Computed values

According to r2SCAN+rVV10, an AbA CaC AcA-stacked MoSe2/WSe2/MoSe2 heterotrilayer (bottom layer first) (stacking written from the bottom layer up, anion sites capitalized, lattice mismatch fully accommodated by strain) (remark: not checked against measurements) has an areal density of electrons transferred upward from layer 1 to layer 2 of -2.57 ×10¹² cm⁻² and an areal density of electrons transferred upward from layer 2 to layer 3 of 1.15 ×10¹² cm⁻².